Simulation summary

[rev-vdW-DF2] Rh(CH3C(O)CHC(CH2)O)(C2H4)2 adsorbate on the Rh(211) slab: shortest bond from adsorbate Rh to surface Rh = 2.60 Å, shortest bond from adsorbate C to surface Rh = 2.10 Å, shortest bond from adsorbate H to surface Rh = 1.89 Å, shortest bond from adsorbate O to surface Rh = 2.01 Å, longest Rh-C bond length within the adsorbate = 2.13 Å, longest C-C bond length within the adsorbate = 1.51 Å